{"compound": "InGa7PSb7", "space_group": "Cm, no. 8", "system": "neutral Sb monovacancy (VSb) (site 3 of 7), 32-atom cell, μi = μi(pure element)", "method": "PBEsol", "remark": "doubtful: it relaxed to a cell whose proportions differ from the given one's by over 8%", "formation energy [eV]": 2.44}
{"compound": "PtPd8As2", "space_group": "P-1", "method": "r²SCAN+D3(BJ)", "DOS within ~0.4 eV of EF [states/eV per atom]": 0.641}
{"compound": "MnP-type PtGe", "space_group": "Pnma, no. 62", "system": "(110) slab, slab thickness = 7.8 Å", "method": "WC", "remark": "doubtful: it includes the strain energy of another functional's geometry", "surface energy σ [J/m^2]": 1.52}
{"compound": "V2Ir3Pt3", "space_group": "P-6m2, no. 187", "method": "r2SCAN", "lattice constant a [Å]": 5.486, "c lattice constant [Å]": 4.366}
{"compound": "TiVO3", "space_group": "R32, no. 155", "method": "r2SCAN", "maximum spin magnetic moment on a single atom [Bohr magnetons]": 1.839}
{"compound": "Pb5CdS6", "space_group": "P-3m1", "system": "(10-10) surface, 7.1 Å film", "method": "HISS+SOC", "E_vac − E_CBM [eV]": 4.18}
{"compound": "Nb5Mo4Fe", "space_group": "P4/mmm, no. 123", "system": "(110) slab, slab thickness = 9.0 Å", "method": "HISS", "calculated band-gap energy [eV]": 0.00}
{"compound": "Pd8Te", "space_group": "I4/mmm", "system": "(110) surface, 11.7 Å film", "method": "r2SCAN", "surface energy σ [J/m^2]": 1.70}
{"compound": "Ca4PAsBr2", "space_group": "P2/m, no. 10", "system": "neutral He at an interstitial site (He_i), 32-atom cell, μi = μi(pure element)", "method": "PET-OMat-S (machine-learned potential)", "formation energy [eV]": 0.26}
{"compound": "NdCo2P2", "space_group": "I4/mmm", "system": "(101) surface, 3.5 Å film", "method": "PET-OMat-S (machine-learned potential)", "surface energy σ [J/m^2]": 1.27}
{"compound": "ordered Cs0.5Li0.5I", "space_group": "Immm, no. 71", "method": "r2SCAN", "lattice constant a [Å]": 4.739, "unit-cell parameter b [Å]": 8.317, "c lattice constant [Å]": 17.46}
{"compound": "Ba2AgZn4Al3", "space_group": "P-4m2, no. 115", "system": "Pb-on-Ag substitution (PbAg), 1-in-4 replacement", "method": "PBEsol", "ΔE_sub [eV]": -0.28}
{"compound": "ordered Mg0.5Zn0.5Se", "space_group": "I-42d, no. 122", "system": "Sb-on-Mg substitution (SbMg), 1-in-8 replacement", "method": "DD-RSH-CAM", "calculated widest gap in the density of states around EF [eV]": 1.082, "calculated HOMO-LUMO energy gap ΔEHL [eV]": 0.000}
{"compound": "Mg2HfIn", "space_group": "P4/mmm", "system": "Cd substituting for In, 1 in 8", "method": "HSE06", "ΔE_sub [eV]": 0.57}
{"compound": "Ca3V2O8", "space_group": "C2/m, no. 12", "system": "Sn-on-Ca substitution (Sn_Ca) (site 2 of 2), 1-in-12 replacement", "method": "PBEsol", "ΔE_sub [eV]": 4.50}
{"compound": "delafossite ScCuO2", "space_group": "R-3m, no. 166", "system": "(11-20) slab, slab thickness = 6.4 Å", "method": "PBEsol", "ionization potential (IP) [eV]": 4.35}
{"compound": "Zn3Ga2Se6", "space_group": "R3, no. 146", "system": "As-on-Se substitution (AsSe) (site 1 of 4), 1-in-18 replacement", "method": "r²SCAN+SOC", "remark": "doubtful: it includes the strain energy of another functional's geometry", "ΔE_sub [eV]": 1.88}
{"compound": "Cs2ClF", "space_group": "P4/mmm, no. 123", "method": "PBEsol", "highest Γ-point phonon frequency of the simulation cell [cm-1]": 148.8}
{"compound": "Fe5Co2Pd2Ni", "space_group": "P4/mmm, no. 123", "method": "SevenNet-l3i5 (machine-learned potential)", "K0 [GPa]": 142}
{"compound": "Li2MnF5", "space_group": "P-1, no. 2", "method": "HSE12", "calculated widest gap in the density of states around EF [eV]": 5.266, "calculated HOMO-LUMO energy gap ΔEHL [eV]": 5.266, "maximum spin magnetic moment on a single atom [Bohr magnetons]": 3.475}
{"compound": "In2GaP2Sb", "space_group": "I-4m2", "method": "PET-MAD-S 1.6+D3(BJ) (machine-learned potential)", "K0 [GPa]": 62}
{"compound": "LaPtGe2", "space_group": "Cmcm", "system": "(001) surface, 6.6 Å film", "method": "PBEsol", "electron work function [eV]": 3.93}
{"compound": "Mg2ZrPt9", "space_group": "P4/mmm", "system": "neutral Mg-on-Pt antisite (site 1 of 4), 24-atom cell", "method": "WC", "DOS within ~0.4 eV of EF [states/eV per atom]": 0.605}
{"compound": "VMnFeAl", "space_group": "F-43m, no. 216", "method": "PBEsol", "DOS within ~0.2 eV of EF [states/eV per atom]": 0.712, "avg. Fermi velocity vF [10⁵ m/s]": 2.109, "spin polarization ratio near the Fermi energy [%]": -80.62, "VRH shear modulus G [GPa]": 126.4, "E_Hill [GPa]": 319.4, "C11 [GPa]": 371.6}